## Ba3HfZrTiO9 (P3m1)
DFT (PBEsol) results
remark: doubtful: the cell and its end members may not have kept one structure
mixing enthalpy with respect to P-3m1 Ba3HfZr2O9 and P-3m1 Ba3HfTi2O9: 0.286 meV per atom